Crystal, Case, Theory, Remark, C_Q(⁷¹Ga) [MHz]
a-InGaZnO4 at a low density of 5.53 g/cm³, "Ga atom (bonded to 4 O; 3.41 Å from the defect) at interstitial H (charge -1; as a hydroxyl; nearest metals In at 2.6 Å, Ga at 2.6 Å, Ga at 3.1 Å, In at 3.3 Å and Ga at 3.4 Å)", LAK on r2SCAN geometries, "such values missed their lab check; a learned potential made the glass; metals trap two of the electrons, and in HSE06 such forms are almost never as stable as charge +1", 15.9